First-principles data

| crystal | system | functional | remark | result |
|---|---|---|---|---|
| α-germanium | (Sb_Ge + V_Ge) complex, at the measured lattice, charge -3, atom: Ge with 3 Ge at 2.45 to 2.46 Å and 1 Sb at 2.66 Å, 2.7 Å from the defect | r2SCAN ΔSCF | such values missed their lab check; one k-point can split like atoms by about 0.3 eV | Ge 2p BE shift vs. pristine crystal -0.60 eV; Ge 2p initial-state CLS vs. defect-free bulk -0.53 eV; final-state relaxation contribution to the Ge 2p BE shift from the perfect-lattice value -0.07 eV |
| GeO2-on-germanium system with (001) substrate orientation | Ge atom (bonded to 3 O at 1.75 to 1.77 Å and 1 Ge at 2.51 Å; 1.4 Å from the defect's centre; 2.9 Å into the amorphous GeO2 from the interface) at an O vacancy (charge 0; 1.5 Å into the amorphous GeO2 from the interface) in a stack | HSE06 ΔSCF | atoms' shifts narrowly missed their lab check; one small model of the interface; includes this model's interface dipole | Ge 2p core-level shift relative to the mean binding energy inside defect-free Ge 1.40 eV |